## (001)-oriented LaNiO3/P4mm-PbZr0.5Ti0.5O3/LaNiO3 heterostructure with LaO-terminated electrodes under short-circuit boundary conditions, 17 cation planes thick, ending in (Zr,Ti)O2, ordered alloy, cubic perovskite LaNiO3 strained to fit the film, abrupt single-domain model, at the interface that the polarization points away from
r2SCAN+rVV10 results
remark: not checked against measurements; the electrode is strained by up to 5.1%
areal density of contacts from the film's O to the electrode's La: 25.2 per nm²
shortest length of contacts from the film's O to the electrode's La: 2.65 Å
mean length of contacts from the film's O to the electrode's La: 2.65 Å
areal density of contacts from the film's Zr to the electrode's La: 12.6 per nm²
shortest length of contacts from the film's Zr to the electrode's La: 3.49 Å
mean length of contacts from the film's Zr to the electrode's La: 3.49 Å